First-principles data

Within DFT-r2SCAN, Ta₂RhPt intermetallic [Cmmm, No. 65] is found to have an average volume per atom of 15.8 Å^3/atom.
Within r²SCAN+U, Fe1 La1 Mn1 O6 Sr1 [Cm, No. 8] is found to have a density ρ of 6.21 g/cm³.
Cu2Sb3 [R-3c] was studied in DFT-r2SCAN, where its average interband dielectric loss factor ε″ over the 800–2500 nm band equals 80.
potassium protactinium bromide (K₂PaBr₆) [P2₁/c, No. 14] was studied in r²SCAN+rVV10, where its magnetisation μ_0M equals 0.037 T.
C14H14Br2N6O [P-1] was studied in DFT-HSE06, where its computed energy band gap equals 3.79 eV.
LaAgAl₅ intermetallic [P4/mmm, No. 123] was studied in DFT-r2SCAN, where its shortest Ag–Al bond length equals 2.66 Å, its first-neighbor distance r(Al–Al) equals 2.85 Å and its shortest La–Al bond length equals 3.09 Å.
Within r²SCAN+U, Cr1 O4 Sb1 [Cmmm, No. 65] is found to have an occupation n_3d per Cr atom of 4.0, a centre of gravity of the occupied Cr 3d states with respect to the top of the valence band of -2.47 eV, an occupation n_5s per Sb atom of 0.7, a centre of gravity of the occupied Sb 5s states with respect to the top of the valence band of -9.44 eV, an occupation n_5p per Sb atom of 1.1 and a centre of gravity of the occupied Sb 5p states with respect to the top of the valence band of -6.07 eV.
LiIn2NpCl6 [C2/m] was studied in r²SCAN+rVV10, where its convex hull distance ΔE_hull equals 63 meV/atom, its cohesion energy equals 3.75 eV/atom, its density ρ equals 4.19 g/cm³ and its formation energy with SOC equals -1.752 eV/atom.